Simulation summary

According to r2SCAN, C₂Cr₃MoNb (Cm) has a minimum first-shell coordination distance d_min of Cr of 2.032 Å and a distance from chromium to the furthest atom in its first coordination sphere of 2.354 Å.
At the r2SCAN level, CCr₄P₃ (C2) shows a minimum first-shell coordination distance d_min of Cr of 1.862 Å and a distance from chromium to the furthest atom in its first coordination sphere of 2.708 Å.